Bi2S3 (space group C2/m); optB86b-vdW; calculated smallest direct gap: 0.595 eV; vs lab value: Bi2S3 (Pnma): smallest direct gap 1.7 eV (electrodeposited film)
HfCdN2 (space group I41/amd); r2SCAN+rVV10; V/N: 12.6 Å^3/atom
CsLaSe2 (space group P-3m1); PET-OMat-S (machine-learned potential); heat of formation: -1.77 eV/atom
LuLaCa2 (space group P4mm); LDA; V/N: 33.3 Å^3/atom
NiPtMo2 (space group Pmmm); PBEsol (remark: without LO-TO splitting); highest Γ-point phonon frequency: 262 1/cm
InCu2Co (space group P4/mmm); r2SCAN (remark: doubtful: the run may have ended in a false, metastable or unconverged electronic or spin state); basal-plane resistivity scaling figure of merit (ρ0λ): 13.10 10⁻¹⁶ Ω m²; out-of-plane (c-axis) ρλ product: 26.59 10⁻¹⁶ Ω m²
MgO (space group P63mc); r2SCAN; calculated smallest direct gap: 4.322 eV; vs lab value: MgO (magnesia, Fm-3m): band gap 7.8 eV
rock-salt SnSb (space group Fm-3m); HSE06 (remark: without LO-TO splitting); highest Γ-point phonon frequency: 67 1/cm
TbNaO2 (space group I41/amd); PBEsol; largest single-site spin moment (m_max): 5.816 μB
Zn2GeSiP4 (space group I-42m); TM; calculated smallest direct gap: 0.716 eV
AlInO3 (space group P21/m); TPSS; calculated smallest direct gap: 2.792 eV
MgAl2Te4 (space group I-4); r2SCAN; lowest optical-branch frequency at the BZ center (negative for an imaginary mode): 60.91 1/cm; direction-averaged lattice contribution to the thermal conductivity at 300 K: 5.409 W m-1 K-1; κL (⊥ c, 300 K): 4.845 W m-1 K-1; c-axis phonon thermal conductivity κph at T = 300 K: 6.538 W m-1 K-1; directionally averaged lattice thermal conductivity at 300 K without isotope scattering: 5.600 W m-1 K-1
RhAg2CsF6 (space group R-3); HSE06; calculated Eg: 3.93 eV
BiTiS2 (space group P-6m2); HSE06; net magnetization: 0.24 Bohr magnetons per atom
GaCuPdIr (space group F-43m), (001) in-plane biaxial strain of +2%, no out-of-plane cell relaxation; WC; calculated Eg: 0.00 eV
HgAg2GeSe4 (space group I-42m); r2SCAN; V/N: 22.9 Å^3/atom
TiRhCuGa (space group F-43m); PBEsol; V/N: 13.6 Å^3/atom
InVSbF6 (space group P3); HSE12s; net magnetization: 0.33 Bohr magnetons per atom
PdCu2 (space group C2/m), +2.4% uniaxial strain along [100], other dimensions held; MACE-MPA-0 (machine-learned potential); strain energy: 4.632 meV per atom; uniaxial stress σ (positive in tension): 4.521 GPa
LaAlSe2 (space group P21); r2SCAN+D3(BJ) (remark: doubtful: it includes the strain energy of another functional's geometry); heat of formation: -1.53 eV/atom
Ti2Sn3S10 (space group P-3m1), on the lattice of Hf2Sn3S10; HSE06+D3(BJ); calculated smallest direct gap: 1.282 eV
Ga3Al4P6Bi (space group R3m); LDA; calculated Eg: 0.00 eV
Cu4Pt2Ba (space group I4/mmm); mBEEF; density of states N(E) averaged over approximately EF ± 0.2 eV: 0.375 states/eV per atom
Ir2Fe5CrN2 (space group I4/mmm); r2SCAN (remark: doubtful: the cells may be in different spin or electronic states, so their differences needn't come from the stated change); highest Γ-point phonon frequency of the simulation cell: 657.1 1/cm
CuNiP2 (space group P-3m1); HSE06 (remark: without LO-TO splitting); highest Γ-point phonon frequency: 346 1/cm
ZrCaP2O8 (space group P-3m1); r2SCAN (remark: without LO-TO splitting); highest Γ-point phonon frequency: 1217 1/cm
Mg4SSeTe2 (space group R3m); MACE-MPA-0 (machine-learned potential); Hill-averaged shear modulus GH: 15.70 GPa; modulus of elasticity (Hill average): 42.26 GPa; C11: 69.96 GPa; C12: 34.58 GPa; C13: 30.33 GPa; C33: 81.69 GPa
rhombohedral CsGeBr3 (space group R3m), fixed CsGeCl3 cell; r2SCAN; calculated Eg: 0.40 eV
InKO2 (space group P63/mmc), fixed KRhO2 cell; r2SCAN; average distance from each atom to its closest neighbor: 2.252 angstrom; mean In-site bond distance (CN = 6): 2.159 angstrom
Ga4AlN4P (space group Cm); HSE06; heat of formation: -0.57 eV/atom
AgSb3 (space group P4/mmm); WC; density of states N(E) averaged over approximately EF ± 0.2 eV: 0.470 states/eV per atom; average band velocity magnitude at EF: 9.436 10⁵ m/s
SrGe2 (space group I41/amd); r2SCAN; unit cell dimension a: 4.616 angstrom; unit-cell parameter c: 14.35 angstrom; density: 5.059 g cm⁻³; average distance from each atom to its closest neighbor: 2.727 angstrom